DFT results

According to a collision-limit estimate on r²SCAN-D4//PBE0-D3(BJ), the gas-phase reaction IrCl(CO)2 → Ir(CO)2 + Cl (remark: not checked against measurements; spin-orbit coupling is treated only roughly) has a log10 of an upper bound on the high-pressure rate constant in s⁻¹ at 200 °C of -28.4, a log10 of an upper bound on the high-pressure rate constant in s⁻¹ at 300 °C of -20.6 and a log10 of an upper bound on the high-pressure rate constant in s⁻¹ at 400 °C of -15.2. According to a collision-limit estimate on r²SCAN-D4//PBE0-D3(BJ), the gas-phase reaction YCl2I → YCl2 + I (remark: not checked against measurements) has a log10 of an upper bound on the high-pressure rate constant in s⁻¹ at 200 °C of -24.5, a log10 of an upper bound on the high-pressure rate constant in s⁻¹ at 300 °C of -17.4 and a log10 of an upper bound on the high-pressure rate constant in s⁻¹ at 400 °C of -12.4. According to a collision-limit estimate on ωB97M(2)//PBE0-D3(BJ), the gas-phase reaction Y(dmp)3 → Y(dmp)2 + dmp (dmp: 3-dimethylaminopropyl) (remark: not checked against measurements; the functionals disagree widely) has a log10 of an upper bound on the high-pressure rate constant in s⁻¹ at 200 °C of -16.2, a log10 of an upper bound on the high-pressure rate constant in s⁻¹ at 300 °C of -9.5 and a log10 of an upper bound on the high-pressure rate constant in s⁻¹ at 400 °C of -4.9. At the a collision-limit estimate on PBE0-D3(BJ) level, the gas-phase reaction MoCl3(NMe2)2 → MoCl2(NMe2)2 + Cl (remark: not checked against measurements; a ground state's spin is unsure) shows a log10 of an upper bound on the high-pressure rate constant in s⁻¹ at 200 °C of -15.2, a log10 of an upper bound on the high-pressure rate constant in s⁻¹ at 300 °C of -9.8 and a log10 of an upper bound on the high-pressure rate constant in s⁻¹ at 400 °C of -6.0. According to a collision-limit estimate on CCSD(T)//PBE0-D3(BJ), the gas-phase reaction Al(OH)2 → Al(OH) + OH (remark: not checked against measurements) has a log10 of an upper bound on the high-pressure rate constant in s⁻¹ at 200 °C of -19.1, a log10 of an upper bound on the high-pressure rate constant in s⁻¹ at 300 °C of -12.8 and a log10 of an upper bound on the high-pressure rate constant in s⁻¹ at 400 °C of -8.5. At the a collision-limit estimate on CCSD(T)//PBE0-D3(BJ) level, the gas-phase reaction ZnFCl → ZnF + Cl (remark: not checked against measurements) shows a log10 of an upper bound on the high-pressure rate constant in s⁻¹ at 200 °C of -30.8, a log10 of an upper bound on the high-pressure rate constant in s⁻¹ at 300 °C of -22.6 and a log10 of an upper bound on the high-pressure rate constant in s⁻¹ at 400 °C of -16.8. At the a collision-limit estimate on ωB97M(2)//PBE0-D3(BJ) level, the gas-phase reaction Ir(Me-amd)(chd) → Ir(chd) + Me-amd (Me-amd: N,N'-dimethylacetamidinato, chd: 1,3-cyclohexadiene) (remark: not checked against measurements) shows a log10 of an upper bound on the high-pressure rate constant in s⁻¹ at 200 °C of -34.5, a log10 of an upper bound on the high-pressure rate constant in s⁻¹ at 300 °C of -24.9 and a log10 of an upper bound on the high-pressure rate constant in s⁻¹ at 400 °C of -18.1. According to a collision-limit estimate on CCSD(T)//PBE0-D3(BJ), the gas-phase reaction [ZnMeBr]2 → 2 ZnMeBr (remark: not checked against measurements) has a log10 of an upper bound on the high-pressure rate constant in s⁻¹ at 200 °C of 8.9, a log10 of an upper bound on the high-pressure rate constant in s⁻¹ at 300 °C of 10.2 and a log10 of an upper bound on the high-pressure rate constant in s⁻¹ at 400 °C of 11.0. According to a collision-limit estimate on PBE0-D3(BJ), the gas-phase reaction GaH2(OtBu) → GaH2 + OtBu (remark: not checked against measurements) has a log10 of an upper bound on the high-pressure rate constant in s⁻¹ at 200 °C of -23.1, a log10 of an upper bound on the high-pressure rate constant in s⁻¹ at 300 °C of -15.9 and a log10 of an upper bound on the high-pressure rate constant in s⁻¹ at 400 °C of -10.8. At the a collision-limit estimate on ωB97M-V//PBE0-D3(BJ) level, the gas-phase reaction PMe2(NH2) → PMe2 + NH2 (remark: not checked against measurements) shows a log10 of an upper bound on the high-pressure rate constant in s⁻¹ at 200 °C of -19.8, a log10 of an upper bound on the high-pressure rate constant in s⁻¹ at 300 °C of -13.2 and a log10 of an upper bound on the high-pressure rate constant in s⁻¹ at 400 °C of -8.5. At the a collision-limit estimate on CCSD(T)//PBE0-D3(BJ) level, the gas-phase reaction NbCl4(NHtBu) → NbCl4 + NHtBu (remark: not checked against measurements) shows a log10 of an upper bound on the high-pressure rate constant in s⁻¹ at 200 °C of -9.6, a log10 of an upper bound on the high-pressure rate constant in s⁻¹ at 300 °C of -4.4 and a log10 of an upper bound on the high-pressure rate constant in s⁻¹ at 400 °C of -0.8. At the a collision-limit estimate on PBE0-D3(BJ) level, the gas-phase reaction Ru(PhEt)(C4H6) → Ru(PhEt) + butadiene (C4H6: butadiene, PhEt: ethylbenzene) (remark: not checked against measurements) shows a log10 of an upper bound on the high-pressure rate constant in s⁻¹ at 200 °C of -17.3, a log10 of an upper bound on the high-pressure rate constant in s⁻¹ at 300 °C of -10.6 and a log10 of an upper bound on the high-pressure rate constant in s⁻¹ at 400 °C of -5.9. According to a collision-limit estimate on PBE0-D3(BJ), the gas-phase reaction Hf(iPr)4 → Hf(iPr)3 + iPr (remark: not checked against measurements) has a log10 of an upper bound on the high-pressure rate constant in s⁻¹ at 200 °C of -11.4, a log10 of an upper bound on the high-pressure rate constant in s⁻¹ at 300 °C of -5.8 and a log10 of an upper bound on the high-pressure rate constant in s⁻¹ at 400 °C of -1.9. At the a collision-limit estimate on CCSD(T)//PBE0-D3(BJ) level, the gas-phase reaction P(vinyl)3 → P(vinyl)2 + vinyl (remark: not checked against measurements) shows a log10 of an upper bound on the high-pressure rate constant in s⁻¹ at 200 °C of -14.6, a log10 of an upper bound on the high-pressure rate constant in s⁻¹ at 300 °C of -8.7 and a log10 of an upper bound on the high-pressure rate constant in s⁻¹ at 400 °C of -4.5. According to a collision-limit estimate on ωB97M-V//PBE0-D3(BJ), the gas-phase reaction WCl2(NH2)4 → WCl(NH2)4 + Cl (remark: not checked against measurements) has a log10 of an upper bound on the high-pressure rate constant in s⁻¹ at 200 °C of -6.7, a log10 of an upper bound on the high-pressure rate constant in s⁻¹ at 300 °C of -2.5 and a log10 of an upper bound on the high-pressure rate constant in s⁻¹ at 400 °C of 0.5. At the a collision-limit estimate on CCSD(T)//PBE0-D3(BJ) level, the gas-phase reaction Rh(Me-amd)(C2H4)2 → Rh(Me-amd)(C2H4) + C2H4 (Me-amd: N,N'-dimethylacetamidinato) (remark: not checked against measurements) shows a log10 of an upper bound on the high-pressure rate constant in s⁻¹ at 200 °C of 0.1, a log10 of an upper bound on the high-pressure rate constant in s⁻¹ at 300 °C of 3.3 and a log10 of an upper bound on the high-pressure rate constant in s⁻¹ at 400 °C of 5.5. At the a collision-limit estimate on ωB97M-V//PBE0-D3(BJ) level, the gas-phase reaction S(OEt)2 → S(OEt) + OEt (remark: not checked against measurements) shows a log10 of an upper bound on the high-pressure rate constant in s⁻¹ at 200 °C of -8.8, a log10 of an upper bound on the high-pressure rate constant in s⁻¹ at 300 °C of -3.7 and a log10 of an upper bound on the high-pressure rate constant in s⁻¹ at 400 °C of -0.1. According to a collision-limit estimate on PBE0-D3(BJ), the gas-phase reaction SnMe3(OMe) → SnMe2(OMe) + Me (remark: not checked against measurements) has a log10 of an upper bound on the high-pressure rate constant in s⁻¹ at 200 °C of -12.2, a log10 of an upper bound on the high-pressure rate constant in s⁻¹ at 300 °C of -6.8 and a log10 of an upper bound on the high-pressure rate constant in s⁻¹ at 400 °C of -3.1. At the a collision-limit estimate on ωB97M-V//PBE0-D3(BJ) level, the gas-phase reaction Zr(NiPr2)(OMe)3 → Zr(OMe)3 + NiPr2 (remark: not checked against measurements) shows a log10 of an upper bound on the high-pressure rate constant in s⁻¹ at 200 °C of -19.1, a log10 of an upper bound on the high-pressure rate constant in s⁻¹ at 300 °C of -12.2 and a log10 of an upper bound on the high-pressure rate constant in s⁻¹ at 400 °C of -7.3. According to a collision-limit estimate on PBE0-D3(BJ), the gas-phase reaction Y(dmamp)3 → Y(dmamp)2 + dmamp (dmamp: 1-dimethylamino-2-methyl-2-propoxo) (remark: not checked against measurements; the functionals disagree widely) has a log10 of an upper bound on the high-pressure rate constant in s⁻¹ at 200 °C of -33.4, a log10 of an upper bound on the high-pressure rate constant in s⁻¹ at 300 °C of -23.8 and a log10 of an upper bound on the high-pressure rate constant in s⁻¹ at 400 °C of -17.0. According to a collision-limit estimate on PBE0-D3(BJ), the gas-phase reaction [GaMeCl2]2 → 2 GaMeCl2 (remark: not checked against measurements) has a log10 of an upper bound on the high-pressure rate constant in s⁻¹ at 200 °C of 8.0, a log10 of an upper bound on the high-pressure rate constant in s⁻¹ at 300 °C of 9.9 and a log10 of an upper bound on the high-pressure rate constant in s⁻¹ at 400 °C of 11.3. At the a collision-limit estimate on PBE0-D3(BJ) level, the gas-phase reaction ZrF(OH)3 → ZrF(OH)2 + OH (remark: not checked against measurements) shows a log10 of an upper bound on the high-pressure rate constant in s⁻¹ at 200 °C of -39.0, a log10 of an upper bound on the high-pressure rate constant in s⁻¹ at 300 °C of -29.2 and a log10 of an upper bound on the high-pressure rate constant in s⁻¹ at 400 °C of -22.4. According to a collision-limit estimate on PBE0-D3(BJ), the gas-phase reaction WF5(OMe) → WF5 + OMe (remark: not checked against measurements) has a log10 of an upper bound on the high-pressure rate constant in s⁻¹ at 200 °C of -20.7, a log10 of an upper bound on the high-pressure rate constant in s⁻¹ at 300 °C of -13.7 and a log10 of an upper bound on the high-pressure rate constant in s⁻¹ at 400 °C of -8.8. At the a collision-limit estimate on CCSD(T)//PBE0-D3(BJ) level, the gas-phase reaction Ga(allyl)Cl2 → GaCl2 + allyl (remark: not checked against measurements; the program warned about an electronic state) shows a log10 of an upper bound on the high-pressure rate constant in s⁻¹ at 200 °C of -9.7, a log10 of an upper bound on the high-pressure rate constant in s⁻¹ at 300 °C of -4.8 and a log10 of an upper bound on the high-pressure rate constant in s⁻¹ at 400 °C of -1.4.